First-principles data

According to N12, Ta3W2Mo (P2/m) has a volume of 16.5 Å³ per atom.
According to hybrid DFT (HSE06), cubic GaMn (P213) (under an applied pressure of 15 GPa) has a volume of 13.5 Å³ per atom.